Calculated properties

With BEEF-vdW, we obtain for rhombohedral Al3S2 (space group R-3m, #166) a ΔEf of -0.37 eV atom⁻¹.
Calculations on orthorhombic Zn3STe2 (space group C222, #21) with PBEsol+D3(BJ) (remark: doubtful: it includes the strain energy of another functional's geometry) yield a ΔEf of -0.33 eV atom⁻¹.
With r²SCAN+D3(BJ), we obtain for trigonal Nb2Pt3S6Se4 (space group P3m1, #156) a ΔEf of -0.71 eV atom⁻¹.
With vdW-DF3-opt2, we obtain for trigonal HfMoPtS6 (space group P3m1, #156) a ΔEf of -0.96 eV atom⁻¹.